Computed values

r2SCAN ΔSCF on r2SCAN+rVV10 geometries run on β-Si3N4(0001) with 6.0 NH2 and 6.0 NH per nm², Cl atom (in a molecule with no bond to the surface; bonded to Cl; accepting an H bond from N) of intact adsorbed Cl2, coverage 0.67 per nm² (remark: its lab check passed, but had no case like this; less sure, as electrons probably drifted into a level that the hole pulls down; a charge-transfer final state, so the main line may lie higher) finished: EB(Cl 2p3/2) (adsorbate-free surface E_vac = 0, calibrated to one experimental line) = 203.59 eV
r2SCAN+rVV10 run on GaN:Li,P (8.33 and 8.33 cat%, respectively), layered hexagonal structure with the layers fixed flat, fully relaxed, single Ga₄₀Li₄P₄N₄₈ SQS finished: effective coordination number of N = 3.5, average bond length lav of N = 1.903 Å
DD-r2SCAN run on monoclinic HfO₂ [P2₁/c], Ti–Ba defect pair (Ti_Hf–Ba_Hf), global-minimum configuration found for each charge state (remark: not checked against measurements) finished: (2-/3-) CTL above the VBM = 4.87 eV, rate of change with pressure of ET − EV for the (-2/-3) level = 22 meV/GPa, pressure coefficient of the (-2/-3) transition level relative to the conduction band, as depth below the CBM = -14 meV/GPa
HSE06 on r2SCAN geometries run on F-43m GaP host with sulfur incorporated at 3.12% of the phosphorus lattice positions (7.7×10²⁰ cm⁻³), periodic dopants in charge state q = 0, undoped lattice parameters from r2SCAN, w/o SOC (remark: not checked against measurements) finished: Ec(L) − E_CBM in the undoped host = 0.240 eV, change with doping in the height of the L valley above the conduction band edge = 0.047 eV, conduction valley offset ΔEΓ from the band edge (undoped host) = 0.508 eV, change with doping in the energy of the zone-centre valley relative to the conduction band edge = 0.000 eV
binary-encounter-Bethe (BEB) theory on Hartree-Fock orbitals with an ωB97M-V threshold run on gaseous FeCl2(CO), name: carbonyldichloroiron (remark: not checked against measurements) finished: total electron ionization cross section at 10 eV = 0.00201 Å², total electron ionization cross section at 12 eV = 0.0587 Å², total electron ionization cross section at 15 eV = 1.47 Å²
HSE06 on r2SCAN geometries run on SiC [F-43m], V on Si's site at the C core of the 30° Shockley partial, Burgers vector 1/6⟨112⟩, line along ⟨110⟩, glide plane (111), core structure: glide set, with its core atoms paired along the line, one defect per 12.3 Å of line (remark: not checked against measurements) finished: thermodynamically stable defect charge state at the core, midgap Fermi level = 0.00 e, stable q (bulk site, EF − EV = Eg/2) = 1 e, core-site defect level (+1/0) above bulk Ev = 0.79 eV, core-site defect level (0/-1) above bulk Ev = 1.93 eV, bulk defect level (+1/0) above Ev = 1.16 eV, bulk defect level (0/-1) above Ev = 2.08 eV
HSE06 on r2SCAN geometries run on amorphous ternary oxide containing indium and zinc in a mole ratio of 2 to 1, O atom (bonded to 1 In and 3 Zn at 1.99 to 2.14 Å), quenched structure 4, no defects (remark: such values missed their lab check; a learned potential made the glass) finished: C_Q(¹⁷O) = 5.70 MHz
r2SCAN ΔSCF run on amorphous ternary oxide containing indium and gallium in a mole ratio of 1 to 5, In atom (neighbours O at 2.12, 2.14, 2.14, 2.16, 2.22 and 2.43 Å; nearest metal Ga at 3.09 Å; 3.91 Å from the defect) at interstitial H (charge +1; as a hydroxyl; nearest metals Ga at 2.5 Å, Ga at 2.6 Å, In at 2.8 Å, Ga at 2.8 Å and Ga at 2.8 Å) (remark: not checked against measurements; a learned potential made the glass; includes a lasting rearrangement of the glass; without the cell's charged background, about 0.2 eV higher per unit of positive charge) finished: In 3d XPS binding energy shift vs. the mean over In atoms in the defect-free film = -0.37 eV
rev-vdW-DF2 run on clean Ni(111), band of the Mo-Cl stretch of Cl bonded to Mo (one mode per cell) at the reacting site after the step MoO2Cl2 → MoO2Cl* + Cl*, 0.8 nm² per periodic cell (remark: not checked against measurements; the product may have lower forms) finished: out-of-plane IR intensity per cell = 26 km/mol
rev-vdW-DF2//r2SCAN+rVV10 run on CH₄ adsorbed on α-cristobalite SiO₂(101) with 4.9 NH₂ per nm², molecular adsorbate, areal density 0.61 nm⁻² (remark: not checked against measurements; the surface is metastable, as it has a lower form) finished: ΔE_ads (negative means binding) = -0.18 eV
ωB97X-D3(BJ) run on transition state of the gas-phase protolysis Ir(acac)3 + HI → Ir(acac)2I + Hacac, singlet path; Hacac: acetylacetone (enol), acac: acetylacetonate finished: interatomic distance R(Ir-O) of the cleaving bond = 2.08 Å, MBO of the breaking Ir–O bond = 0.55, interatomic distance R(H-I) of the cleaving bond = 2.20 Å, MBO of the breaking H–I bond = 0.26, incipient Ir–I bond distance = 3.47 Å, Mayer bond order of the incipient Ir···I bond = 0.29
rev-vdW-DF2 run on reaction Rh(acac)3* → Rh(acac)2* + acac* on Rh(111) precovered with 1.3 acac per nm², 1.57 nm² cell, acac: acetylacetonate (remark: this method missed its lab check on clean surfaces' barriers; DFT didn't follow the whole path; the clean surface's value is doubtful; further bonds break past the saddle) finished: coverage-induced shift of the transition-state energy from its clean-surface value, both relative to the gas phase = 1.69 eV
LAK on r2SCAN geometries run on amorphous ternary oxide containing indium and gallium in a mole ratio of 2 to 1, In atom (with a share of the trapped electrons; neighbours O at 2.12, 2.19, 2.26, 2.45 and 2.65 Å; nearest metal Ga at 2.79 Å; 1.64 Å from the defect) at an O vacancy (charge 0; the missing O was bonded to 2 In and 1 Ga; nearest metals In at 1.6 Å, Ga at 1.7 Å, In at 2.6 Å, In at 3.3 Å and In at 3.6 Å) (remark: such values missed their lab check, which had only other elements; a learned potential made the glass) finished: nuclear quadrupole interaction constant C_Q(¹¹⁵In) = 268 MHz, electric field gradient asymmetry parameter = 0.01
optB88-vdW//rev-vdW-DF2 run on OH(ads) on Mo₃Si(110) with Si termination and a precoverage of 17.7 Si/nm², slab cell with a surface area of 1.35 nm² (remark: the same calculation in rev-vdW-DF2 missed its lab check on clean surfaces; the search may have missed a lower arrangement of the layer) finished: energy of formation from H₂O(g) and H₂(g) = -1.17 eV, change in adsorbate binding energy from the clean surface (positive = weakened, negative = strengthened) = -0.31 eV
RPBE run on Mo [Im-3m], ordered alloy formed by replacing 1 out of every 16 Mo atoms with Rh, Mo₁₅Rh cell in Pm-3m, no net charge, uniaxial-stress tension in [100], other stress components zero (remark: not checked against measurements; earlier instabilities weren't tested) finished: ideal tensile strength (first maximum of the true stress) = 21.3 GPa, engineering strain corresponding to the ideal tensile strength = 11.2 %, change in ideal tensile strength relative to the pure host = -22.3 %
binary-encounter-Bethe (BEB) theory on G0W0 levels//ωB97X-D3(BJ) run on gaseous SnF4(NH3), name: amminetetrafluorotin (remark: this method missed its lab check) finished: maximum total EI cross section = 10.7 Å²
HSE06-D3(BJ)//r2SCAN+rVV10 run on adsorbate-free In₀.₅Ga₀.₅As(110), etch step *Ga + *AsH2 + HBr(g) → *Ga-Br + AsH3(g) (HBr turning AsH2 into AsH3, with its Br going to Ga; once the site has reacted with 2 HBr), A_cell = 1.46 nm² (remark: not checked against measurements; a lower path may exist; the alloy is an ordered stand-in) finished: activation energy Ea referenced to the path's starting point = 0.85 eV, E(TS) − E(separated reactants) = 0.03 eV, reverse activation energy relative to the adsorbed products = 0.08 eV
optB88-vdW//rev-vdW-DF2 run on reaction Ir(CH2CHCHCH2)(Cp)* → Ir(Cp)* + CH2CHCHCH2* on Ir(111) precovered with 1.9 (Cp) per nm², slab cell with a surface area of 1.61 nm² (remark: the same calculation in rev-vdW-DF2 missed its lab check on clean surfaces' barriers; the layer has a lower arrangement that the search missed; DFT didn't follow the whole path) finished: transition-state energy relative to the adsorbed reactant = 1.32 eV, energy of the activated complex relative to the reactant in the gas phase = 0.21 eV
PBEsol on HSE06 geometries run on hexagonal BN, H–Mg defect pair (Hᵢ–Mg_B), at the measured lattice, charge -1, spin 1/2, about Cs symmetry, nucleus: N with 3 B at 1.45 to 1.51 Å and 1 Mg at 2.25 Å, 1.51 Å from the atom with the most spin (remark: this charge is never the stable one; the sign means little, as η is near 1) finished: CQ(¹⁴N) = -0.55 MHz
rev-vdW-DF2 run on reaction Zr(CH3)2Cp2* → Zr(CH2)(CH3)Cp2* + H* on Si-terminated ZrSi2(021) (axes c < a < b) finished: length of the breaking C-H bond in the transition state = 1.54 Å, absolute value of the transition-state imaginary frequency, frozen slab = 1143 1/cm, net adsorbate charge at the transition state from Bader analysis = -0.57 e, ZPE difference between transition state and initial state = -0.12 eV
LAK on r2SCAN geometries run on In-Ga-Zn oxide (amorphous, 4:1:1 metal atomic ratio), Zn atom (bonded to 4 O; 3.59 Å from the defect) at an O vacancy holding one H (charge -1; as H on metal; the missing O was bonded to 2 In, 1 Ga and 1 Zn; nearest metals Zn at 2.0 Å, In at 2.2 Å, In at 2.3 Å, Ga at 2.5 Å and Ga at 3.3 Å) (remark: such values missed their lab check; a learned potential made the glass; it may ionize in a larger cell; metals trap two of the electrons, and in HSE06 such forms are almost never as stable as charge +1; the sign means little, as η is near 1) finished: ⁶⁷Zn quadrupole coupling C_Q (eQV_zz/h) = -23.2 MHz
ωB97M-V/SMD//B3LYP-D4 run on third transition state in the aqueous cleavage of the Si-O bond of SiF2-O in the ring SiF2O(SiH2O)3 (a cluster model of SiO2) by H3PO4, 3 further explicit waters, etchant at 1 mol/L, associative path; at this point: Si-O breaks finished: Si-O Wiberg bond order (bond to the leaving group) = 0.20, q_IAO(central Si) = 2.03 e, partial charge on the leaving oxygen from intrinsic atomic orbital analysis = -0.87 e
PBEsol on r2SCAN+rVV10 geometries run on rutile TiO2 with 1 Zn for Ti and 2 Sb for Ti in 16 formula units, lowest arrangement found, stress-free, space group P1, the ideal rutile cell's axes a ≤ b (remark: this method missed its lab check; the rutile cell can't hold a distortion that may lower it; its symmetry isn't settled) finished: high-frequency dielectric constant along a = 6.60, ε∞ (E ∥ b) = 6.62, high-frequency relative permittivity parallel to the c axis = 7.80
r2SCAN with half a core hole run on amorphous In-Ga oxide (In:Ga = 1:2), O atom (of those within 4 Å) whose 1s level changes most at an O vacancy (charge +2) (remark: such values missed their lab check; a learned potential made the glass; some sites include a lasting rearrangement of the glass) finished: photon energy at which the O K-edge absorption cross-section rises to 0.25 Mb (mean of 37 sites, 1 eV broadening, calibrated on the experimental ZnO peak) = 532.24 eV, lower end of the range of oxygen K-edge onsets across 37 sites (defined at 0.25 Mb, 1 eV spectral broadening, energy axis calibrated with the measured ZnO peak) = 530.62 eV, highest O K-edge XAS onset energy among 37 sites (at a cross section of 0.25 Mb, broadened by 1 eV, aligned to the experimental ZnO peak) = 533.34 eV, SD (1σ) of the O K-edge XANES onset energy over 37 sites = 0.61 eV, O K-edge onset for O bonded to 3 Ga (σ = 0.25 Mb, 1 eV broadening, calibrated to expt. ZnO peak, avg. of 8 sites) = 532.97 eV, O K-edge absorption onset averaged over the 5 sites bonded to 2 In and 1 Ga (0.25 Mb threshold, 1 eV broadening, calibrated to the measured ZnO peak) = 531.32 eV
HSE06 on r2SCAN geometries run on In-Ga-Zn oxide (amorphous, 1:3:6 metal atomic ratio), H atom (neighbours Zn at 1.58 Å (which has 3 O), In at 2.23 Å (5 O); nearest O at 2.47 and 2.54 Å) at interstitial H (charge -1; as H on metal; nearest metals Zn at 1.6 Å, In at 2.2 Å, Zn at 2.6 Å, Ga at 2.7 Å and Ga at 3.1 Å) (remark: such values missed their lab check, which had only other elements; a learned potential made the glass; usually not the lowest form at this charge; includes a lasting rearrangement of the glass) finished: ²H quadrupole coupling C_Q (eQV_zz/h) = 0.078 MHz, electric field gradient asymmetry parameter = 0.09
HSE06 on r2SCAN geometries run on amorphous ternary oxide containing indium and gallium in a mole ratio of 3 to 1, In atom (bonded to 6 O; to 7 O without the defect; 2.56 Å from the defect) at an O vacancy (charge +2; the missing O was bonded to 3 In and 1 Ga; nearest metals In at 2.1 Å, In at 2.2 Å, In at 2.6 Å, Ga at 2.6 Å and In at 3.6 Å) (remark: such values missed their lab check, which had only other elements; a learned potential made the glass; the sign means little, as η is near 1) finished: nuclear quadrupole interaction constant C_Q(¹¹⁵In) = 187 MHz
r2SCAN+rVV10 run on LiF(100), ligand transfer F* + Ga(CH3)3 → CH3* + GaF(CH3)2, which hands CH3 to a top Li atom (originally bonded to 5 F), 1.18 nm² cell (remark: not checked against measurements) finished: E_ads before reaction (negative = bound) = -0.79 eV
PBEsol (partly with r2SCAN force constants) + T-matrix and Boltzmann transport run on rhombohedral zinc indium gallium oxide ZnInGaO₄ [R3m], Re-for-In substitution (Re_In), ordered cell, q = +1, 3 unpaired spins, no phonon-electron scattering, n_def = 1e20 cm⁻³, isotropic average (remark: the same calculation in r2SCAN missed its lab check on dopants that give free carriers; the defect's scattering is probably a little low; leaves out scattering by the defect's spin or reorientation; the real, disordered material conducts heat much less well) finished: κph at 300 K for a 20 nm phonon-boundary scattering length = 5.17 W m⁻¹ K⁻¹, κph at 300 K for a 100 nm phonon-boundary scattering length = 9.07 W m⁻¹ K⁻¹, κph at 300 K for a 1000 nm phonon-boundary scattering length = 15.1 W m⁻¹ K⁻¹
r2SCAN run on ZnO (P63mc) with Bi on 2.78% of the Zn sites (1.2×10²¹ cm⁻³), periodic array of neutral dopants, at the undoped r2SCAN lattice, no spin-orbit coupling (remark: not checked against measurements) finished: electron–dopant coupling strength (RMS matrix element × cell volume, Δk = 0.60 Å⁻¹, 1.05 eV from the CB edge) = 150 eV Å³
PW6B95-D3(BJ)//ωB97X-D3(BJ) run on the gas-phase ligand exchange SiBr4 + SiH2Cl2 → SiHBr3 + SiHBrCl2 (remark: not checked against measurements) finished: enthalpy of activation at 298 K (singlet pathway, from separated reactants) = 163.9 kJ mol⁻¹
HSE06-D3(BJ)//r2SCAN+rVV10 run on F-terminated β-Ga₂O₃(010) (11.6 F/nm²), ligand transfer F* + SiBr(CH3)3 → Br* + SiF(CH3)3, which hands Br to a top Ga atom (originally bonded to 3 F and 2 O), 1.37 nm² slab cell (remark: not checked against measurements; the ligand ends on another atom; the surface is metastable, as it has a lower form) finished: ΔE from the most strongly bound state found to the isolated products = 1.08 eV
transition-state theory on r2SCAN+rVV10 run on Si₅₂N₅₆H₁₆ supercell representing Si-rich amorphous SiN:H with 13 at% H, reaction Si-H + H2 → Si-H + H2 of one molecule with one Si-H bond, at one 1.5 Å bond picked for a low transition state, with the attacked Si bonded to 1 H, 1 N and 2 Si, and the leaving H to 1 Si (remark: not checked against measurements; the glass is a bond-switching model; a higher saddle may lie on the way; no tunnelling or back reaction) finished: log10(A/s⁻¹) at 25 °C (ZPE term included in A) = 14.5, log₁₀ k (k in s⁻¹, from the reactant complex, 400 °C) = 6.6, log10 per-bond rate (s⁻¹, equilibrated with 1 bar of gas, 400 °C) = -10.9, log10(A/s⁻¹) at 400 °C (ZPE term included in A) = 13.6, log₁₀ k (k in s⁻¹, from the reactant complex, 900 °C) = 9.3, log10 per-bond rate (s⁻¹, equilibrated with 1 bar of gas, 900 °C) = -3.3